r2SCAN predicts that titanium vanadium carbide (TiVC₂) (space group R3̄m) has a density of 5.39 g/cm³, a cohesive energy of 6.91 eV/atom and a states at Fermi level of 0.40 per eV per atom. r2SCAN predicts that B2 ScCd (space group Pm3̄m) has a density of 5.98 g/cm³, an energy above competing phases of -66 meV/atom, a cohesive energy of 2.87 eV/atom and a states at Fermi level of 0.81 per eV per atom. r2SCAN predicts that potassium lithium indium oxide (K₂Li₃InO₄) (space group P1̄) has a density of 3.45 g/cm³, an energy above competing phases of 21 meV/atom and a cohesive energy of 3.80 eV/atom. r2SCAN predicts that sodium palladium platinum hydride (Na₂PdPtH₆) (space group Fm3̄m) has a density of 6.28 g/cm³, a cohesive energy of 2.96 eV/atom and a states at Fermi level of 0.117 per eV per atom. r2SCAN+rVV10 gives palladium cadmium arsenide (Pd₅CdAs) (space group P4/mmm) a density of 10.63 g/cm³, an energy above competing phases of 75 meV/atom, a cohesive energy of 4.14 eV/atom and a states at Fermi level of 0.36 per eV per atom. r2SCAN+rVV10 gives Hf₂TiN₂Cl₂ (space group R3m) a density of 8.18 g/cm³, a cohesive energy of 6.20 eV/atom and a states at Fermi level of 0.378 per eV per atom. r2SCAN gives the Cu-Ni-Sn compound Cu₂NiSn (space group F4̄3m) a density of 9.41 g/cm³, an energy above competing phases of 97 meV/atom, a cohesive energy of 3.93 eV/atom and a states at Fermi level of 0.36 per eV per atom. r2SCAN gives LiAgO (space group Cmme) a density of 5.92 g/cm³, an energy above competing phases of 72 meV/atom and a cohesive energy of 3.48 eV/atom. r2SCAN predicts that sodium silver antimonide (NaAgSb) (space group F4̄3m) has a density of 5.71 g/cm³, an energy above competing phases of 106 meV/atom, a cohesive energy of 2.36 eV/atom and a states at Fermi level of 0.54 per eV per atom. r2SCAN+rVV10 predicts that KPb₂SbTe₄ (space group R3m) has a density of 6.45 g/cm³, an energy above competing phases of 4 meV/atom and a cohesive energy of 3.04 eV/atom. r2SCAN gives CoF₃ (cobaltic fluoride) (space group R3̄c) a density of 4.00 g/cm³, an energy above competing phases of -120 meV/atom and a cohesive energy of 4.00 eV/atom. In the lab, CoF3 (R-3c) shows a density of 3.89 g/cm³ (293 K) and a cohesive energy of 3.77 eV per atom (heats of formation). r2SCAN+rVV10 gives Ba₄N₂IBr (space group R3̄m) a density of 5.42 g/cm³, an energy above competing phases of 0 meV/atom and a cohesive energy of 4.08 eV/atom. r2SCAN predicts that rubidium lithium scandium fluoride (Rb₂LiScF₆) (space group P4/mmm) has a density of 3.81 g/cm³, an energy above competing phases of 51 meV/atom and a cohesive energy of 4.79 eV/atom. r2SCAN+rVV10 predicts that PbI₂ (lead diiodide) (space group P2₁/c) has a density of 6.42 g/cm³, an energy above competing phases of 25 meV/atom and a cohesive energy of 2.71 eV/atom. When PbI2 (P-3m1) is measured, the density is 6.207 g/cm³ (specific gravity) and the cohesive energy is 2.02 eV per atom (heats of formation). r2SCAN predicts that normal spinel dimagnesium titanate has a density of 3.62 g/cm³, an energy above competing phases of 0 meV/atom and a cohesive energy of 5.95 eV/atom. Experiment gives Mg2TiO4 (Fd-3m) a density of 3.55 g/cm³ (inverse spinel). r2SCAN predicts that the Mg-Rh-Ir compound MgRh₄Ir₄ (space group P3̄m1) has a density of 15.81 g/cm³, an energy above competing phases of 6 meV/atom, a cohesive energy of 5.92 eV/atom and a states at Fermi level of 0.82 per eV per atom. PBEsol predicts that yttrium ruthenium silicide (YRu₃Si₂) (space group P6/mmm) has a density of 7.90 g/cm³ and a states at Fermi level of 0.94 per eV per atom. r2SCAN gives potassium strontium bismuth oxide (KSrBi₂O₆) (space group I4̄2m) a density of 7.09 g/cm³, an energy above competing phases of 16 meV/atom, a cohesive energy of 4.06 eV/atom and a states at Fermi level of 0.09 per eV per atom. rev-vdW-DF2 gives Li₂H(OH) (space group P4/nmm) a density of 0.99 g/cm³. r2SCAN+rVV10 gives β-MgCl2 (space group P-3m1) a density of 2.39 g/cm³, an energy above competing phases of -1445 meV/atom and a cohesive energy of 3.71 eV/atom. In experiments on MgCl2 (R-3m), the cohesive energy is 3.54 eV per atom (heats of formation). In experiments on MgCl2 (hexagonal, R-3m), the density is 2.325 g/cm³ (observed). r2SCAN+rVV10 predicts that silver copper vanadium telluride (AgCu₂VTe₄) (space group P4̄2m) has a density of 6.13 g/cm³, an energy above competing phases of 29 meV/atom and a cohesive energy of 3.54 eV/atom. r2SCAN predicts that WO₂F₂ (tungsten dioxydifluoride) (space group Fmm2) has a density of 6.45 g/cm³ and a cohesive energy of 5.70 eV/atom. r2SCAN gives CaCO₃ (calcium carbonate) (space group R3m) a density of 2.93 g/cm³ and a cohesive energy of 6.02 eV/atom. Experiment gives CaCO3 (R-3c) a cohesive energy of 2849.3 kJ/mol (298 K, standard enthalpy of atomisation). Experiment gives CaCO3 (calcite, R-3c) a density of 2.711 g/cm³ (298 K). r2SCAN+U predicts that neodymium cobalt aluminum oxide (Nd₂CoAlO₆) (space group R3̄) has a density of 7.33 g/cm³ and an energy above competing phases of -7 meV/atom.